{"formula": "the aqueous cleavage of the Ga-As bond of GaCl2(H2O)-AsH2 (a cluster model of GaAs) by acid hydrolysis with H3O⁺", "case": "3 further explicit waters, etchant at 1 mol/L, hydrolysis", "xc": "ωB97M-V/SMD//B3LYP-D4", "remark": "this method missed its lab check; includes the metal's uptake of water; the metal may hold too few waters", "electronic energy of the intermediate relative to the separated reactants (with the bond whole and no new group other than water on the metal) [kJ/mol]": -40.9}